Calculated properties

Zr₄GeC₂As(112̄0) (space group P6̄m2), 8.4 Å thin film | DFT-r2SCAN | surface formation energy: 1.95 J/m²
intermetallic Y₃Ag₂In(101) (space group P4/mmm), 6.8 Å thin film | DFT-HSE06 (remark: doubtful: it includes the strain energy of another functional's geometry) | surface formation energy: 1.15 J/m²
scandium tin oxide Sc₆Sn₂O (space group P3̄m1), (0001)-oriented surface, 15.3 Å thin film | MACE-MPA-0 (machine-learned potential) | surface formation energy: 1.12 J/m²
LaPt2ZnSi (space group P4/nmm), (100) surface, 6.3 Å film | DFT-HSE06 (remark: doubtful: it includes the strain energy of another functional's geometry) | surface formation energy: 1.13 J/m²
hafnium nickel silicide Hf₂NiSi₂ (space group C2/m), (010)-oriented surface, 3.8 Å thin film | DFT-r2SCAN | surface formation energy: 2.43 J/m²
In₂Te₃ (indium(III) telluride) (space group R3̄c), (0001)-oriented surface, 10.0 Å thin film | DFT-r2SCAN | surface formation energy: 0.01 J/m²
intermetallic CaNi₂In₂(110) (space group C2/m), 11.1 Å thin film | rev-vdW-DF2 (remark: doubtful: it includes the strain energy of another functional's geometry) | surface formation energy: 1.10 J/m²
2H delafossite silver aluminate(101̄0), 7.5 Å thin film | AM05 (remark: doubtful: it includes the strain energy of another functional's geometry) | surface formation energy: 1.09 J/m²
ScSH(112̄0) (space group P6̄m2), 5.2 Å thin film | DFT (LDA) (remark: doubtful: it includes the strain energy of another functional's geometry) | surface formation energy: 1.62 J/m²
L12 PdCu₃(311) (space group Pm3̄m), 6.6 Å thin film | optB86b-vdW (remark: doubtful: it includes the strain energy of another functional's geometry) | surface formation energy: 1.93 J/m²
SrIr2Ge2 (space group I4/mmm), (100) surface, 6.3 Å film | DFT-PBEsol | surface formation energy: 1.53 J/m²
strontium palladium antimonide SrPdSb (space group P6̄m2), (112̄0)-oriented surface, 4.5 Å thin film | DFT-PBEsol | surface formation energy: 0.90 J/m²
intermetallic Pt₂Ni₈Ga(110) (space group C2/m), 3.5 Å thin film | DFT-PBEsol | surface formation energy: 2.56 J/m²
Fr3FeF6 (space group Fm-3m), (110) surface, 6.8 Å film | r2SCAN+rVV10 | surface formation energy: 0.27 J/m²
tungsten titanium vanadium carbide WTi₂VC₄ (space group C2/m), (010)-oriented surface, 7.5 Å thin film | DFT-HSE06 (remark: doubtful: it includes the strain energy of another functional's geometry) | surface formation energy: 3.42 J/m²
intermetallic PtAg₃(112̄0) (space group R3̄m), 8.4 Å thin film | DFT-r2SCAN | surface formation energy: 1.31 J/m²
intermetallic V₄Cr₃(010) (space group Cm), 7.2 Å thin film | DFT-PBEsol | surface formation energy: 3.40 J/m²
yttrium niobium nitride YNbN₂ (space group Pnma), (010)-oriented surface, 8.1 Å thin film | vdW-DF3-opt1 (remark: doubtful: it includes the strain energy of another functional's geometry) | surface formation energy: 2.33 J/m²
Mg2CdZnTe4 (space group R3m), (11-20) surface, 4.5 Å film | DFT-r2SCAN | surface formation energy: 0.27 J/m²
intermetallic Pd₂Au₂Al(110) (space group I4/mmm), 8.2 Å thin film | mBEEF (remark: doubtful: it includes the strain energy of another functional's geometry) | surface formation energy: 1.18 J/m²
intermetallic AuCu(110) (space group Pm3̄m), 8.6 Å thin film | DFT (LDA) (remark: doubtful: it includes the strain energy of another functional's geometry) | surface formation energy: 1.44 J/m²
B2 ScIr(110), 11.3 Å thin film | SCAN+rVV10 (remark: doubtful: it includes the strain energy of another functional's geometry) | surface formation energy: 2.39 J/m²
intermetallic ScAuGa(112̄0) (space group P6₃/mmc), 8.8 Å thin film | DFT-PBEsol | surface formation energy: 1.62 J/m²
intermetallic PtNi₂CuAl₄(110) (space group P4mm), 6.2 Å thin film | DFT-r2SCAN | surface formation energy: 1.44 J/m²